When a surface Ta atom (bonded to H and 3 N; level with the adsorbate-free surface's top heavy atom; one of 3 alike) beside reacted iPrOH (split into C3H7O (on Ta) and H (on Ta)) on bare θ-TaN(0001), ending in Ta (adsorbed at an areal density of 1.12/nm²) is calculated with PBEsol ΔSCF on r2SCAN+rVV10 geometries (remark: its lab check passed, but had no case like this; the surface is metastable, as it has a lower form; other products may be lower), the core-level Ta 4f7/2 binding-energy shift (relative to the substrate's own line) is -0.66 eV.